DFT results

Randomly placed interstitial C atoms in cobalt monosilicide (CoSi) (space group P213) (6.2 defects per 100 lattice sites) was studied in GGA-PBEsol (remark: the interstitials may not be on their most stable site; a cell changed shape, which a film might not allow; not fully relaxed), where its mass density equals 6.61 g/cm^3 and its ΔV/V_0 vs. the defect-free crystal with equal site count (uncertainty ≥ 0.5 percentage points) equals 5.4 %.

wz-ZnO:Mg (50 at.% of cations) with Mg in unbroken [0001] columns (stress: 0, cell: Zn24Mg24O48, polarization switching: homogeneous, path: via layered hexagonal) was studied in r²SCAN (remark: not checked against measurements), where its barrier height for polarization switching equals 44.4 meV per formula unit and its energy offset of the reversed-polarization state from the starting state, without dopant migration equals 0.0 meV per formula unit.